Crystal; Space group; Case; Functional; Total spin moment m_s of the cell [μB]; Largest local spin magnetic moment μ_spin [μB]
potassium plumbate; Cmc21; O-site P (next to 2 Pb), 1/18 substitution; DFT (r2SCAN); 1; 0.568